First-principles data

Calculations on a surface Ni atom (bonded to H, 6 Al and 4 Ni, and to Si of the adsorbate; level with the adsorbate-free surface's top heavy atom; one of 2 alike) beside intact adsorbed SiH3(NiPr2) on bare NiAl(110) (coverage 1.08 per nm²) with PBEsol ΔSCF on r2SCAN+rVV10 geometries (remark: its lab check passed, but had no case like this; partly dissociated, with a bond stretched by over 18%) yield a core-level Ni 2p3/2 binding energy (from the Fermi level, calibrated to one measured line) of 853.26 eV and a core-level Ni 2p3/2 binding-energy shift (relative to the substrate's own line) of 0.39 eV.